DFT results

We ran r²SCAN on a substitutional hafnium impurity at the titanium site in orthorhombic TiSi2 [Cmcm] (remark: not checked against measurements) and found that its Hf impurity formation energy, referenced to bulk Hf and bulk Ti is 0.19 eV.
When a substitutional cadmium impurity at the aluminum site in cubic PtAl2 [Fm-3m] (rich limits set by the pure elements or spontaneous vacancies, ignoring other compounds) is calculated with r²SCAN (remark: not checked against measurements), the heat of solution of bulk cadmium at the Pt-rich limit is -0.11 eV and the heat of solution of bulk cadmium at the Al-rich limit is 1.34 eV.